Calculated properties

| formula | symmetry | system | theory | remark | result |
|---|---|---|---|---|---|
| LaB6 | Pm-3m | - | RPBE | doubtful | N(E) within ~0.4 eV of E_F 0.132 states/eV per atom |
| InGaPSb | P3m1 | Sn substituting for Ga, under +2% of biaxial strain in the (0001) plane (on the ordered crystal's own axes), 1 in 9 | DFT-PBEsol | - | N(E) within ~0.4 eV of E_F 0.198 states/eV per atom |
| AlBNSb | R3m, rhombohedral | Ge-on-Al substitution, 1 in every 7 substituted | DFT-PBEsol | - | N(E) within ~0.4 eV of E_F 0.131 states/eV per atom |
| Nb4C3N | P-6m2, hexagonal | W-on-Nb substitution (next to 6 C), doped with 8.33% tungsten | DFT-PBE | - | N(E) within ~0.4 eV of E_F 0.606 states/eV per atom |
| Cu3NF3 | Pm-3m | O substituting for N, 1 in 4 | WC | doubtful: the average over energy may be far from the value at the Fermi level itself, and can even change the other way | N(E) within ~0.4 eV of E_F 0.593 states/eV per atom |
| MgCu2ZrC2 | P4/mmm, tetragonal | N-on-C substitution, doped with 25% nitrogen | DFT-PBE | - | N(E) within ~0.4 eV of E_F 0.419 states/eV per atom |
| ordered Co2Hf0.5Zr0.5Ge2 | Cmmm, orthorhombic | - | DFT-PBEsol | - | N(E) within ~0.4 eV of E_F 0.690 states/eV per atom |
| FeCo | R-3m | - | DFT-PBE | doubtful | N(E) within ~0.4 eV of E_F 0.658 states/eV per atom; degree of spin polarisation around E_F -56.56 % |
| rock-salt SnP | - | Si-on-P substitution, 1 in every 16 substituted | DFT-PBEsol | - | N(E) within ~0.4 eV of E_F 0.332 states/eV per atom |
| 1T-TaSe2 | - | P-on-Se substitution, -2.25% equibiaxial strain parallel to (0001), P doping level 25% | DFT (LDA) | - | N(E) within ~0.4 eV of E_F 0.419 states/eV per atom |
| ordered Hf0.5Ti0.5SSe | Pm, monoclinic | N-on-S substitution (next to 2 Hf and 1 Ti), 1 in every 8 substituted | rev-vdW-DF2 | - | N(E) within ~0.4 eV of E_F 0.179 states/eV per atom |
| Ag3Cu3Sn2 | Pm, monoclinic | Ni-on-Ag substitution (site 1 of 3), doped with 16.7% nickel | DFT-PBEsol | - | N(E) within ~0.4 eV of E_F 0.282 states/eV per atom |
| Si4C3Ge | Pmm2, orthorhombic | - | rev-vdW-DF2 | - | N(E) within ~0.4 eV of E_F 0.106 states/eV per atom |
| HfZr2W3N6 | P3, trigonal | - | MS2 | - | N(E) within ~0.4 eV of E_F 0.137 states/eV per atom; mixing enthalpy with respect to P3 ZrWN2 and P3 HfWN2 4.376 meV/atom |
| Hf2Zr2N3 | R3m | - | rSCAN | doubtful | N(E) within ~0.4 eV of E_F 0.415 states/eV per atom |
| In6PAs3Sb2 | P3m1, trigonal | neutral As-on-In antisite defect (site 1 of 6), 36-atom simulation cell | DFT (LDA) | - | N(E) within ~0.4 eV of E_F 0.497 states/eV per atom |
| TiTaWN3 | P3m1, trigonal | neutral O interstitial, 24-atom simulation cell | LAK | doubtful: the average over energy may be far from the value at the Fermi level itself, and can even change the other way | N(E) within ~0.4 eV of E_F 0.222 states/eV per atom |
| HfTiN2 | P4/mmm | - | DFT (r2SCAN) | - | N(E) within ~0.4 eV of E_F 0.394 states/eV per atom |
| Pt2Ge | P31m, trigonal | neutral Ge-site vacancy (site 1 of 2), 27-atom simulation cell | DFT (r2SCAN) | - | N(E) within ~0.4 eV of E_F 0.369 states/eV per atom |
| ordered Hf0.5Zr0.5S1.5Te0.5 | P3m1, trigonal | Nb-on-Hf substitution, 1 in every 4 substituted | r2SCAN+D3(BJ) | doubtful | N(E) within ~0.4 eV of E_F 0.282 states/eV per atom |
| Ru3IrO8 | P2/m, monoclinic | - | revPBE | - | N(E) within ~0.4 eV of E_F 0.544 states/eV per atom |
| gray antimony (Sb) | - | substitutional Ge impurity, doped with 12.5% germanium | PBE+SOC | doubtful | N(E) within ~0.4 eV of E_F 0.321 states/eV per atom |
| rock-salt EuS | - | - | LAK | - | N(E) within ~0.4 eV of E_F 0.557 states/eV per atom; degree of spin polarisation around E_F 84.55 %; highest spin magnetic moment among all atomic sites 6.465 μB |
| NbMoS3Se | P3m1 | Br substituting for S (site 3 of 3), 1 in 12 | rev-vdW-DF2 | - | N(E) within ~0.4 eV of E_F 0.284 states/eV per atom |
| Ag3AsO4 | P-43n, cubic | Si-on-As substitution, 1 in every 4 substituted | DFT-PBEsol | doubtful | N(E) within ~0.4 eV of E_F 0.215 states/eV per atom |
| BeTa2 | I4/mcm, tetragonal | - | DFT-PBEsol | - | N(E) within ~0.4 eV of E_F 0.693 states/eV per atom |
| RuNi2AgAl4 | R-3m, rhombohedral | Si-on-Al substitution (next to 1 Ag, 6 Al, 4 Ni and 3 Ru), doped with 25% silicon | PBE+D2 | - | N(E) within ~0.4 eV of E_F 0.341 states/eV per atom |
| Mn6IrPt | P-6m2, hexagonal | Cu-on-Mn substitution (site 2 of 2), +1% equibiaxial strain parallel to (0001), Cu doping level 8.33% | DFT (r2SCAN) | doubtful: it relaxed to a cell whose proportions differ from the given one's by over 8% | N(E) within ~0.4 eV of E_F 0.754 states/eV per atom; degree of spin polarisation around E_F -23.55 %; net spin magnetisation per cell 43.99 μB; highest spin magnetic moment among all atomic sites 3.831 μB |
| Hf3Ge2 | P4/mbm, tetragonal | neutral Hf interstitial, 40-atom simulation cell | DFT-PBEsol | - | N(E) within ~0.4 eV of E_F 0.518 states/eV per atom |
| MoAs2 | I4/mmm, tetragonal | neutral H interstitial, 27-atom simulation cell | PBE+D3(BJ) | - | N(E) within ~0.4 eV of E_F 0.633 states/eV per atom |
| Cu3SbSe4 | Fmm2 | - | PW91 | - | N(E) within ~0.4 eV of E_F 0.374 states/eV per atom |
| fluorite-type LuH2 | - | - | optB88-vdW | - | N(E) within ~0.4 eV of E_F 0.198 states/eV per atom |